Computed values

| Crystal | Space group | Case | Functional | Minimum optical phonon frequency ω_min at the Γ point (imaginary modes negative) [1/cm] |
|---|---|---|---|---|
| tetragonal AuPt | P4/mmm, No. 123 | ε_biax = +0.5% in the (110) plane | PBEsol | 101.7 |
| tetragonal AsFSr₂ | P4/mmm, No. 123 | ε_biax = -1% in the (001) plane | LDA | -29.48 |
| A-type lanthanum oxide | - | ε_biax = -1.6% in the (0001) plane | PBE | 98.60 |
| tetragonal LuNbO₆Pb₂ | P4/mmm, No. 123 | - | MACE-MPA-0 (machine-learned potential) | -268.7 |